Computed values

MnRuAs [P-62m], +1.5% biaxial strain in the (0001) plane; GGA-PBEsol; (0001) out-of-plane strain -1.759 %
ordered Hf$_{0.5}$Zr$_{0.5}$Se$_{2}$ [P$\bar{4}$m2]; PBE0+D3(BJ)-ATM; theoretical bandgap energy 1.7 eV